Simulation summary

Q: What does r2SCAN give for the (10-10) surface of MgCd₂Zn₃S₆ (space group P31m, #157) (11.7 Å thick)?
A: The IP is 6.42 eV.